r2SCAN meta-GGA run on Mg3SeS2 (Cc) finished: max. EO coefficient r_ij = 0.19 pm/V, max. electro-optic FOM (n³r) = 1.52 pm/V, largest electro-optic n³r normalised to the permittivity along the field = 0.24 pm/V